Calculated properties

| Formula | Symmetry | Method | Remark | Energy of formation [eV per atom] |
|---|---|---|---|---|
| CaMgNi4 | F-43m | LAK | - | -0.05 |
| orthorhombic intermetallic Pt2IrZn | Cmmm | HSE06 | - | -0.32 |
| Sc3PS2 | Immm | SevenNet-l3i5 (machine-learned potential) | - | -1.85 |
| Sc4N3 | I4/mmm | SevenNet-0 (machine-learned potential) | - | -1.67 |
| trigonal ordered CdS0.625Te0.375 | P3m1 | LDA | doubtful: it includes the strain energy of another functional's geometry | -0.49 |
| orthorhombic intermetallic Ta2Co3Ru3 | Fmmm | SevenNet-0 (machine-learned potential) | - | -0.18 |
| rhombohedral intermetallic Hf2ZnGa3 | R-3m | r2SCAN | - | -0.44 |
| TaMnIr2 | I-4m2 | HSE06 | not the ground state | -0.51 |
| monoclinic intermetallic Lu4Pt4AlGa | C2/m | r2SCAN+SOC | - | -1.21 |
| monoclinic intermetallic BaIn4Bi2 | C2/m | PBEsol | - | -0.25 |
| monoclinic titanium vanadium sulfide (TiVS4) | P2/m | rVV10 | - | -1.19 |
| tetragonal Rb2CsTeH | P4/mmm | r2SCAN | - | -0.84 |
| trigonal Sn4ZrS5Se5 | P3m1 | r2SCAN+D3(BJ) | - | -0.75 |
| tetragonal Zn2GaPN4 | I-4 | PET-MAD-S 1.6 (machine-learned potential) | - | -0.63 |
| rhombohedral ordered PbS0.2Te0.8 | R3m | vdW-DF-cx | - | -0.20 |
| tetragonal intermetallic Ti4RuCu | P4/mmm | HSE06 | - | -0.36 |